Computed values

kyawthuite (bismuth antimonate) (space group C2/c), neutral Bi on the Sb site, 36-atom cell, from the pure elements / r2SCAN meta-GGA / formation energy 2.8 eV
germanium nitride (space group P31c), substitutional O on the N site (site 4 of 4), 1 in 16 / DFT (PBE) (remark: doubtful: it includes the strain energy of another functional's geometry) / substitution energy -0.6 eV
Fe5PtNi4(110) surface (space group P4/mmm), 5.4 Å film / DFT (PBEsol) / density of states within about 0.2 eV of the Fermi level 0.968 states/eV per atom / largest spin moment on one atom 2.983 μB
delafossite copper indium oxide (space group R-3m) / PBE0+D3(BJ)-ATM / calculated widest gap near the Fermi level 2.261 eV / calculated gap between filled and empty levels 2.261 eV